formula & symmetry & system & functional & result \\
\hline
triclinic Mn$_{15}$Co$_{21}$Zn$_{2}$ & P$\bar{1}$ & - & r2SCAN meta-GGA & formation energy -0.10 eV/atom \\
monoclinic Eu$_{3}$(BO$_{3}$)$_{2}$ & C2/c & - & r2SCAN meta-GGA & bulk modulus 87 GPa \\
orthorhombic ordered Ta$_{0.5}$Nb$_{0.5}$ & Cmmm & - & r2SCAN meta-GGA & magnetic moment 0.00 μB/atom \\
tetragonal Ca$_{2}$YAgTe$_{4}$ & I4/mmm & - & r2SCAN+rVV10 & shear modulus 24 GPa; Young's modulus 62 GPa \\
hexagonal GeNb$_{3}$S$_{6}$ & P6$_{3}$/mcm & - & r2SCAN meta-GGA & formation energy -1.12 eV/atom \\
Ti4CuAu3 & Pmmn & - & r2SCAN meta-GGA & magnetic moment 0.00 μB/atom \\
cubic Mg$_{3}$Hg$_{4}$Si$_{3}$S$_{13}$ & P$\bar{4}$3n & - & r2SCAN+rVV10 & magnetic moment 0.00 μB/atom \\
rock-salt ZrP & - & - & r2SCAN meta-GGA & magnetic moment 0.00 μB/atom \\
Co7Ge2 & P21/m & - & r2SCAN meta-GGA & density 9.16 g/cm³; energy above competing phases 83 meV/atom; cohesive energy 4.50 eV/atom; states at Fermi level 0.73 per eV per atom \\
tetragonal NbMo$_{4}$As$_{4}$ & I4/m & (110) surface, slab: large & RPBE & adsorption energy of H by RPBE 0.02 eV; adsorption energy of S by RPBE -0.68 eV; adsorption energy of H less that of S by RPBE 0.70 eV \\
orthorhombic ScNiGa$_{2}$ & Cmcm & - & r2SCAN meta-GGA & shear modulus 69 GPa; Young's modulus 174 GPa \\
hexagonal Ta$_{2}$CN & P6$_{3}$/mmc & - & r2SCAN meta-GGA & formation energy -0.95 eV/atom \\
monoclinic BiCu$_{3}$Mg$_{2}$O$_{6}$ & C2/m & - & the study of doping limits (r2SCAN, against HSE06's band edges) & p-type doping limit above the valence-band top -0.03 eV; n-type doping limit below the conduction-band bottom -0.50 eV \\
hexagonal KCuTe & P6$_{3}$/mmc & - & r2SCAN meta-GGA & magnetic moment 0.00 μB/atom \\
hexagonal HfPo$_{2}$ & P6$_{3}$mc & - & r2SCAN+D4 & magnetic moment 0.00 μB/atom \\
Ba4Sr4CaCd3Mo4O24 & P-1 & - & r2SCAN meta-GGA & formation energy -2.62 eV/atom \\